Calculated properties

AuSnTi<sub>2</sub> (space group I4/mmm) by DFT (r2SCAN) => shear modulus 69.6 GPa, Young's modulus 177 GPa, Poisson ratio 0.27, density 9.51 g/cm³, hydrostatic bulk modulus 130 GPa, universal anisotropy index 0.48
Na2NpHfN4 (space group P2/m) by DFT (r2SCAN) => shear modulus 63.0 GPa, Young's modulus 160 GPa, Poisson ratio 0.27, density 7.93 g/cm³, hydrostatic bulk modulus 101 GPa, universal anisotropy index 2.1
Nb<sub>3</sub>Ta<sub>4</sub>V (space group P4/mmm) by DFT (r2SCAN) => shear modulus 52.9 GPa, Young's modulus 145 GPa, Poisson ratio 0.37, density 12.4 g/cm³, hydrostatic bulk modulus 180 GPa, universal anisotropy index 0.08
O<sub>3</sub>W (space group P-42<sub>1</sub>m) by DFT (r2SCAN) => shear modulus 72.5 GPa, Young's modulus 185 GPa, Poisson ratio 0.28, density 6.73 g/cm³, hydrostatic bulk modulus 131 GPa, universal anisotropy index 0.89; vs lab value: O3W (P21/c): bulk modulus 27 GPa; O3W (γ, monoclinic, distorted ReO3 type, P21/c): density 7.21 g/cm³ (295 K)
HfZrTiZn (space group P4mm) by DFT (r2SCAN) => shear modulus 53.2 GPa, Young's modulus 137 GPa, Poisson ratio 0.29, density 8.29 g/cm³, hydrostatic bulk modulus 107 GPa, universal anisotropy index 1.2
Al<sub>5</sub>Ga<sub>6</sub>Mg (space group C2/m) by DFT (r2SCAN) => shear modulus 14.5 GPa, Young's modulus 40.8 GPa, Poisson ratio 0.40, density 4.72 g/cm³, hydrostatic bulk modulus 68.3 GPa, universal anisotropy index 0.39
S<sub>3</sub>Sc<sub>4</sub>Si (space group I4/mmm) by DFT (r2SCAN) => shear modulus 66.6 GPa, Young's modulus 163 GPa, Poisson ratio 0.22, density 3.43 g/cm³, hydrostatic bulk modulus 97.4 GPa, universal anisotropy index 0.47
Bi<sub>2</sub>HfMgNi<sub>2</sub> (space group I-42d) by DFT (r2SCAN) => shear modulus 57.7 GPa, Young's modulus 145 GPa, Poisson ratio 0.26, density 10.3 g/cm³, hydrostatic bulk modulus 99.0 GPa, universal anisotropy index 0.03
C7H8N6O2S (space group P-1) by r2SCAN+rVV10 => shear modulus 7.3 GPa, Young's modulus 19.1 GPa, Poisson ratio 0.31, density 1.69 g/cm³, hydrostatic bulk modulus 13.8 GPa, universal anisotropy index 4.9
Hf<sub>6</sub>InSn (space group P4/mmm) by DFT (r2SCAN) => shear modulus 56.9 GPa, Young's modulus 146 GPa, Poisson ratio 0.28, density 12.6 g/cm³, hydrostatic bulk modulus 113 GPa, universal anisotropy index 1.7
Ba<sub>12</sub>MgSr<sub>6</sub> (space group R-3) by DFT (r2SCAN) => shear modulus 4.2 GPa, Young's modulus 10.9 GPa, Poisson ratio 0.30, density 3.07 g/cm³, hydrostatic bulk modulus 9.0 GPa, universal anisotropy index 1.7
Ni<sub>2</sub>RhV<sub>2</sub> (space group C2/m) by DFT (r2SCAN) => shear modulus 86.8 GPa, Young's modulus 230 GPa, Poisson ratio 0.33, density 8.76 g/cm³, hydrostatic bulk modulus 222 GPa, universal anisotropy index 1.2